Within HSE06-D3(BJ)//r2SCAN+rVV10, the ligand transfer F* + NbCl5 → Cl* + NbFCl4, which hands Cl to a top Si atom (originally bonded to 3 O and 1 F) on amorphous SiO2 (4.1 F nm⁻²) (surface area of 1.45 nm² per cell) (remark: not checked against measurements; one patch of a glass that a learned potential made; the surface is metastable, as it has a lower form) is found to have an E_ads before reaction (negative = bound) of -0.77 eV, a reaction energy from the separated reactants to the separated products of 0.33 eV, an energy of the adsorbed products relative to the separated reactants, before desorption of -0.18 eV and a desorption energy of the volatile product of 0.51 eV.

The reaction PH2C(CH3)3(g) → PHC(CH3)3* + H* (dissociative adsorption) at neighbouring atoms of two dimers in one row (bare Ge and bare Ge) on clean Ge(001)-2×1 (2.56 nm² cell) was studied in RPBE//r2SCAN+rVV10 (remark: not checked against measurements), where its E_ads before reaction (negative = bound) equals -0.39 eV and its reaction energy relative to the separated reactants equals -0.21 eV.